1. Si(100)-(2×1), with one H on each dimer atom, then modified (added HF: 0.8 per nm²), recoil ejection of SiHF from the surface, kick along the outward normal to the group SiHF as a whole, which has 2 Si-Si bonds to the surface and whose Si lies 1.34 Å below the highest atom, 1.18 nm² cell at 0 K, one trajectory after a recoil of 6.135 eV: r2SCAN molecular dynamics height gain of the SiHF after 11.8 fs 0.570 Å, height gain of the SiHF after 22.3 fs 1.01 Å, height gain of the SiHF after 37.3 fs 1.50 Å, height gain of the SiHF after 61.3 fs 2.00 Å, height gain of the SiHF after 106.3 fs 2.50 Å, height gain of the SiHF after 157.3 fs 3.01 Å